DFT results

Ba3SrAl2Nb2O12 (space group I4mm, No. 107)
functional: rSCAN
remark: doubtful: it includes the strain energy of another functional's geometry
E_mix (ref. Sr2AlNbO6 and Ba2AlNbO6, both P4/mmm): 2.614 meV/atom